First-principles data

Q: What does r2SCAN+SOC give for C<sub>18</sub>H<sub>12</sub>N<sub>2</sub>S<sub>2</sub> [C2, monoclinic]?
A: The E<sub>g</sub> (r2SCAN+SOC) is 3.26 eV.

Task: estimate the r2SCAN+SOC result for C11H9F2N3O2 [P21].
Answer: E<sub>g</sub> (r2SCAN+SOC) 4.21 eV

Q: What does r2SCAN+SOC give for C30H20Cd3N14S12 [P-1]?
A: The E<sub>g</sub> (r2SCAN+SOC) is 2.15 eV.

Task: estimate the r2SCAN+SOC result for CsFHfSe<sub>2</sub> [P2<sub>1</sub>/m, monoclinic].
Answer: E<sub>g</sub> (r2SCAN+SOC) 1.70 eV

Q: What does r2SCAN+SOC give for K2Y4Sn2S11 [P4/ncc]?
A: The E<sub>g</sub> (r2SCAN+SOC) is 1.82 eV.

Q: What does r2SCAN+SOC give for Ga<sub>3</sub>Li<sub>2</sub>O<sub>8</sub>Sb [R-3m, rhombohedral]?
A: The E<sub>g</sub> (r2SCAN+SOC) is 3.67 eV.

Task: estimate the r2SCAN+SOC result for AlFr<sub>2</sub>H<sub>6</sub>Tl [Fm-3m, cubic].
Answer: E<sub>g</sub> (r2SCAN+SOC) 1.34 eV

Task: estimate the r2SCAN+SOC result for Br<sub>3</sub>Cs<sub>2</sub>F<sub>2</sub>Rb<sub>3</sub> [I4/mmm, tetragonal].
Answer: E<sub>g</sub> (r2SCAN+SOC) 4.53 eV